r²SCAN gives Zr5Ti5Ge6 in Amm2 an interband ε2 at 3 eV of 13 and an interband ε2 at 5 eV of 11.

r²SCAN gives Al3Cr4Nb2C3 in C2/c an unscreened plasma frequency of 1.68 eV, an rms electron group velocity at EF of 2.16 ×10⁵ m/s, a product of resistivity and mean free path of 41.4 ×10⁻¹⁶ Ω m², a minimum plasma frequency of 1.03 eV, a plasma frequency along the direction where it is highest of 2.09 eV and a best-axis ρλ of 28.4 ×10⁻¹⁶ Ω m².